DFT results

wurtzite-type AlN with beryllium substituted on 12.5% and zirconium on 12.5% of the cation sites, fully relaxed Al₃₆Be₆Zr₆N₄₈ supercell, one special quasi-random structure
functional: HSE06
remark: this method missed its lab check
calculated band-gap energy (counting any defect levels): 3.48 eV

AlH(CH₃) on the Al/Ni-terminated (110) surface of NiAl at an initial CO coverage of 8.5 nm⁻², lateral cell area: 0.94 nm²
functional: optB88-vdW//rev-vdW-DF2
remark: the same calculation in rev-vdW-DF2 missed its lab check on clean surfaces; the layer rearranges into a higher form than its reference, and a lower one may exist; it binds differently on the clean surface
change in adsorbate binding energy from the clean surface (positive = weakened, negative = strengthened): 0.41 eV

organosilicate glass (SiCOH) with CH2 as a quarter of its bridges (modelled as Si32C16O48H32), reaction Si-O + H2O → Si-OH + H-O of one molecule with one Si-O bond, at one 1.63 Å bond picked as typical, with the attacked Si bonded to 4 O, and the leaving O to 2 Si at an angle of 144° to the bond, with the molecule beside it, before it reacts
functional: r²SCAN+rVV10
remark: the glass is a bond-switching model
partial charge of the attacked silicon from Bader analysis: 3.28 e
Bader effective charge of the departing O atom: -1.64 e
partial charge (Bader) on the molecule's O: -1.24 e
Bader charge on the transferred H atom: 0.62 e

wurtzite GaN with Be on 25% of the cation sites and Si on 25% of the cation sites, stress-free, one quasi-random Ga24Be12Si12N48 cell, single domain
functional: HSE06
remark: the same calculation in r2SCAN+rVV10 missed its lab check
piezoelectric charge constant d33: 1.6 pm/V
piezoelectric charge constant d31: -0.7 pm/V
piezoelectric charge constant d15: -1.2 pm/V
thin-film piezoelectric coefficient d33,f along c, substrate-clamped: 1.25 pm/V